{"compound": "Co₃NiSi₈ (cobalt nickel silicide)", "space_group": "Pm-3m", "system": "dilute In dopant", "method": "r2SCAN", "E_sol(In) [eV]": 1.69, "In solution enthalpy at saturation [eV]": 1.69, "In-induced volume change per dopant atom [Å^3]": 10.6}
{"compound": "ilmenite-type O₃SnZn", "space_group": "R-3", "method": "derived from a search for surface states (r2SCAN)", "surface band gap as a percentage of the bulk gap at the semi-local level [%]": 99}
{"compound": "Pt₅Zn₆ intermetallic", "space_group": "Immm", "method": "r2SCAN", "modulus of rigidity (G) [GPa]": 42, "E-modulus [GPa]": 116}
{"compound": "CaFe2O4-type BaGd₂O₄", "method": "HSE06", "theoretical band-gap energy [eV]": 4.70}
{"compound": "HfZr3", "space_group": "P63/mmc", "method": "RPBE", "remark": "−1.80 eV and −1.88 eV on other faces", "adsorption energy of OH calculated with the RPBE functional [eV]": -2.16}
{"compound": "zinc-blende FLi", "method": "TDDFT on the F centre (PBE0, in an embedded cluster)", "TDDFT ⟨E_abs⟩ of the F center [eV]": 4.39, "position of the lowest-energy component of the F-center band from time-dependent DFT [eV]": 4.39, "TD-DFT splitting of the F-centre absorption band [eV]": 0.00}
{"compound": "ZnIn₂SnP₄ (zinc indium tin phosphide)", "space_group": "I-42m", "system": "neutral zinc vacancy (V_Zn), in the zinc-rich limit", "method": "r2SCAN", "E_form [eV]": 3.43}
{"compound": "Sr₃Nb₄O₁₂ (strontium niobium oxide)", "space_group": "Im-3", "method": "r2SCAN", "modulus of rigidity (G) [GPa]": 106, "E-modulus [GPa]": 266}